First-principles data

Nb2AsP [Imm2, #44], under uniaxial strain of -0.75% in the [001] direction / DFT-PBE (remark: doubtful) / density of states within about 0.2 eV of the Fermi level 0.188 states/eV per atom
CdMnTe2 [Cmmm, #65], (100) plane strained biaxially by -1% / DFT-PBE / magnetic moment 0.00 μB per atom
B2 PtAl [Pm-3m, #221], (001) plane strained biaxially by -1.5% / MEAM (force field) / energy relative to the unstrained cell 4.486 meV/atom / mean in-plane stress, positive in tension -3.779 GPa
GaBPSb [P3m1, #156], (10-10) plane strained biaxially by +1.6% / PET-MAD-S 1.6 (machine-learned potential) (remark: without LO-TO splitting) / highest zone-center phonon 649 cm⁻¹
CoAl [P2_13, #198], under uniaxial strain of -1% in the [001] direction / SevenNet-l3i5 (machine-learned potential) / volume 12.3 Å³ per atom
Sn3SiO8 [Immm, #71], (001) plane strained biaxially by +2.25% / HSE06@PBE / computed smallest direct gap 2.825 eV
LiIn2 [P-3m1, #164] / DFT-PBEsol (remark: doubtful) / density of states within about 0.2 eV of the Fermi level 0.292 states/eV per atom
Hf6CN3 [Pm, #6], (100)-plane biaxial strain: +1.5%, cell clamped out of plane / DFT-r2SCAN (remark: doubtful) / energy relative to the unstrained cell 10.12 meV/atom
epsilon-In2S3 / GLLB-SC / computed smallest direct gap 1.912 eV; vs experiment: In2S3 (β, tetragonal, spinel type, I41/amd): smallest direct gap 2.03 eV
Ruddlesden–Popper Sr3Ru2O7 [I4/mmm, #139], under uniaxial strain of -0.75% in the [110] direction / DFT-PBE / density of states within about 0.4 eV of the Fermi level 0.402 states/eV per atom / spin polarisation near the Fermi level -26.42 % / largest spin moment on one atom 1.350 μB / energy relative to the unstrained cell 0.509 meV/atom / uniaxial stress, positive in tension -1.208 GPa
MnOsPtGa [R3m, #160], under uniaxial strain of +3% in the [0001] direction / DFT-PBE / density of states within about 0.4 eV of the Fermi level 0.609 states/eV per atom / largest spin moment on one atom 3.453 μB / energy relative to the unstrained cell 10.25 meV/atom / uniaxial stress, positive in tension 7.473 GPa
EuIr2C2 [Fddd, #70] / PBE+U / volume 14.7 Å³ per atom
Cu2In2O5 [P6_3/mmc, #194] / LAK / density of states within about 0.4 eV of the Fermi level 0.316 states/eV per atom / spin polarisation near the Fermi level -94.11 % / largest spin moment on one atom 0.672 μB
Ta2Ru3Ni3 [Pmmm] / PET-OMat-S (machine-learned potential) / bulk modulus 239 GPa
Pb2HfTiO6 [P4mm] / SevenNet-0 (machine-learned potential) / volume 13.9 Å³ per atom
Zn3InAlO6 [R3m, #160], under uniaxial strain of +1% in the [0001] direction / DFT-PBEsol / lowest optical phonon at the zone centre (negative if imaginary) 54.38 cm⁻¹